Calculated properties

[r²SCAN] orthorhombic Ca2AgSi3 (1 1 1) surface (Fmmm): adsorption energy of whole NH3 in r2SCAN = -0.83 eV